Simulation summary

Formula  Space group  Method  Remark  Result
lutetium(III) selenide  R$\bar{3}$c, no. 167  r2SCAN+SOC  -  V/N 27 Å^3/atom
Mg$_{4}$Sc$_{4}$ZnCu  Cmmm, no. 65  hybrid DFT (HSE06)  without LO-TO splitting  maximum zone-center phonon frequency (no LO-TO splitting) 265 cm-1